Within r²SCAN+rVV10, a short-circuited Pt(111)/wurtzite Al$_{0.67}$Sc$_{0.33}$N(0001)/Pt(111) capacitor (8 cation planes thick, ordered alloy with zigzag chains of the rarer cation, fcc Pt strained to fit the film, abrupt single-domain model, with Sc in place of all the outermost cations at its top interface, polarized toward the top interface, planes counted from the interface that the polarization points away from) (remark: not checked against measurements) is found to have a PDOS of cation plane 7 at the Fermi level of 0.0033 per eV per cation and a PDOS of cation plane 8 at the Fermi level of 0.023 per eV per cation.
Within PW6B95-D3(BJ)//ωB97X-D3(BJ), the product complex of the gas-phase ligand exchange In(C2H5)Cl2 + Zn(C2H5)2 → In(C2H5)2Cl + Zn(C2H5)Cl (singlet) (remark: not checked against measurements) is found to have a 298 K enthalpy referenced to the isolated reactants of -146.6 kJ mol⁻¹.
thermal ALD of ruthenium on Ru(0001) from Ru(2,4-dimethylpentadienyl)2 with HI then H$_{2}$ as co-reactants (doses: 10 Pa for 2 s then 100 Pa for 10 s then 100 Pa for 10 s, with 5 s purges, dmpd: 2,4-dimethylpentadienyl) was studied in a mean-field microkinetic model on rev-vdW-DF2 (worse than guessing on published processes) (remark: this model missed its lab check; the model has no sink for the precursor's carbon, so any that stays limits growth; by-products leave only because the model's crowding weakens their binding; self-limited growth, with solid C favoured), where its net per-cycle Ru growth at 300 °C equals 0.51 atoms/nm² and its net per-cycle Ru growth at 400 °C equals 0.65 atoms/nm².
Within r²SCAN+rVV10//rev-vdW-DF2, Ni(CH2CHCH2)Cp adsorbed on Si-terminated NiSi2(111) precovered with 5.2 CH2CHCH2 per nm² (1.15 nm² cell) (remark: the same calculation in rev-vdW-DF2 missed its lab check on clean surfaces; the search may have missed a lower arrangement of the layer; it binds differently on the clean surface) is found to have an adsorption energy difference from the bare surface (positive if weaker) of 1.30 eV.